r2SCAN+rVV10 predicts that a Te dopant on an I site (site 3 of 3) in W2O3I4 (P-1) (sublattice concentration 1/16) (remark: doubtful: the moment doesn't fit the electron count, so bands are partly filled on this k-mesh) has a computed widest gap near the Fermi level of 0.261 eV and a computed gap between filled and empty levels of 0.000 eV.